Calculated properties

crystal; space group; case; functional; remark; result
Na2AuCoO4; Pm; at 8 GPa; vdW-DF-C09; -; net magnetic moment 0.00 μB per atom
Fe4CoAl2; R-3m; at 2 gigapascals; DFT (PBEsol); doubtful: the average over energy may be far from the value at the Fermi level itself, and can even change the other way; density of states within about 0.2 eV of the Fermi level 0.865 states/eV per atom
FeZnZr2O6; R3; -; PET-OMat-S (machine-learned potential); -; "shear modulus (Hill average) 24.21 GPa; Young's modulus (Hill average) 68.86 GPa; elastic constant C11 259.0 GPa; elastic constant C12 158.4 GPa; elastic constant C13 88.81 GPa; elastic constant C33 186.2 GPa"
Ba3Sr5Ti8O24; P4/mmm; +3% isotropic strain within the (110) plane; DFT (PBEsol); doubtful: the cell may not be fully relaxed; volume 12.6 Å³ per atom
Ru5Sn2Si; I4/mmm; -; PBEsol+DMFT; -; calculated band gap 0.00 eV
NaCP; Cm; at 0.5 GPa; HSE06 hybrid DFT; doubtful; hole mass (harmonic mean over directions) 1.700 m_e
KLaHf2O6; P4/mmm; -; MACE-MPA-0 (machine-learned potential); -; bulk modulus 172 GPa
Ta5Mn4Co; P4/mmm; -; r2SCAN meta-GGA; -; net magnetic moment 0.17 μB per atom